Calculated properties

Na₆LaSb₃ in R-3m (temperature: 900, bands: hse06, doping: 19) was studied in Boltzmann transport in two models of scattering (r2SCAN's bands fitted to HSE06's, with spin-orbit coupling), where its dual-sign Seebeck coefficient at 900 K equals 255 μV/K.
Zn2BiSb3 in P41 (temperature: 900, bands: hse06, doping: 19) was studied in Boltzmann transport in two models of scattering (r2SCAN's bands fitted to HSE06's, with spin-orbit coupling), where its dual-sign Seebeck coefficient at 900 K equals 0.0 μV/K.